Calculated properties

isotropic Eliashberg theory in r2SCAN predicts that the lithium boride LiB₁₂ (No. 121) (spin-orbit: if heavy) has a superconducting temperature by isotropic Eliashberg theory in r2SCAN, with any correction for spin-orbit coupling of 55.9 K.
Eliashberg theory (on r2SCAN's linear response, with PBEsol's spin-orbit correction) gives Lu₃BN (No. 166) (spin-orbit: if heavy) a superconducting temperature by isotropic Eliashberg theory in r2SCAN, with any correction for spin-orbit coupling of 0.4 K, a superconducting temperature by anisotropic Eliashberg theory in r2SCAN, with any correction for spin-orbit coupling of 0.7 K, an electron-phonon coupling λ of 0.40, a logarithmic mean energy of the phonons that couple of 21.6 meV, a Sommerfeld coefficient γ in r2SCAN, with any correction for spin-orbit coupling of 8.47 mJ/(mol K²) and a London penetration depth without defects in r2SCAN, with any correction for spin-orbit coupling of 67 nm.